| Formula | Space group | Case | Method | Remark | Result | experiment |
|---|---|---|---|---|---|---|
| Y8Te | P-62m, #189 | Lu_Y defect (12-fold site), 1 out of 24 | PET-OMat-S (machine-learned potential) | - | substitution energy 0.09 eV | - |
| Fe2Pt3Ni3 | Pmmm, #47 | neutral Pt_Ni defect (site 3 of 3), supercell of 32 atoms | SOGGA | - | density of electronic states g(E) within roughly 0.4 eV on either side of the Fermi level 0.981 states/eV per atom; spin polarisation near the Fermi level -50.92 %; net spin magnetization integrated over the cell 37.87 μ_B; largest on-site spin moment 3.090 μ_B | - |
| WPt5 | R32, #155 | neutral Vac_Pt defect (next to 9 Pt and 3 W), supercell of 24 atoms | HSE06 | - | density of electronic states g(E) within roughly 0.4 eV on either side of the Fermi level 0.613 states/eV per atom | - |
| In3GaAl2AsP5 | Cm, #8 | - | HSE06 | - | D_calc 4.146 g/cm^3; average nearest-neighbor distance 2.418 Å; a 13.40 Å; lattice parameter b 4.036 Å; c-axis lattice parameter 11.44 Å; lattice parameter β (conventional cell) 115.4 ° | - |
| Sr2CdPAs | Cmc21, #36 | (100) face, 8.7-Å-thick slab | HISS+SOC | doubtful: it includes the strain energy of another functional's geometry | surface energy 0.94 J m⁻² | - |
| titanium(IV) oxide-II | Pbcn, #60 | (110) face, 10.5-Å-thick slab | r²SCAN+rVV10 | - | surface energy 1.36 J m⁻² | TiO2 (rutile, P42/mnm): mean surface energy 2.2 J/m² (surface enthalpy) |
| Rh5Ni2 | I4/mmm, #139 | - | r2SCAN | - | a 2.661 Å; c-axis lattice parameter 25.56 Å | - |
| Hf3TiS4Se4 | - | Cl_S defect (site 4 of 4) in a sheet, 1 out of 12 | HSE06 | doubtful | computed max. energy gap near EF 0.743 eV; net spin magnetization integrated over the cell 1 μ_B; largest on-site spin moment 0.726 μ_B | - |
| TaPd3 | Pmmn, #59 | (100) face, 11.3-Å-thick slab | LDA | - | work function 5.17 eV | - |
| Pt4Sn | Imma | - | r²SCAN+SOC | doubtful: it includes the strain energy of another functional's geometry | E_form -0.19 eV per atom | - |
| Zr6N5 | C2/m, #12 | F_N defect (site 1 of 3), 1 out of 15 | r2SCAN | - | a 5.610 Å; lattice parameter b 9.781 Å; c-axis lattice parameter 5.639 Å; ⟨dNN⟩ (dopant site, 6-fold coordination) 2.452 Å; volume change per atom 0.622 % | - |
| Ti2PBi | P63/mmc | (11-20) surface, 3.6 Å film | r²SCAN+SOC | doubtful: it includes the strain energy of another functional's geometry | surface energy 0.98 J m⁻² | - |
| Sr4SeSI4 | C2/m, #12 | - | r²SCAN+D3(BJ) | - | mean bond length at the S site for 6-fold coordination 3.099 Å; mean bond length at the Se site for 6-fold coordination 3.146 Å | - |
| CrRhAs | P-62m, #189 | (10-10) face, 11.1-Å-thick slab | PBEsol | not the ground state | surface energy 1.62 J m⁻² | - |
| CdHg2SeTe2 | I-4m2, #119 | Al_Cd defect, 1 out of 5 | r²SCAN+D3(BJ)-ATM | doubtful | substitution energy 0.23 eV | - |
| HfZrZn4 | Immm, #71 | - | r²SCAN+SOC | - | average volume per atom 16.7 Å³ per atom | - |